DFT results

According to r2SCAN molecular dynamics, the recoil ejection of SiF2 from the surface of hydrogen-terminated silicon (100)-(2×1) with singly capped dimer atoms, modified by adding 1.7 × 10¹⁴ cm⁻² of HF (recoil: 5.86 eV to whole SiF2, direction: outward normal, Si-Si bonds to surface: 2, depth of group's Si below highest atom: 1.38 Å, cell: 1.18 nm², temperature: 0 K, one trajectory) has a largest slab-atom displacement at the moment the ejected SiF2 comes clear of 0.86 Å.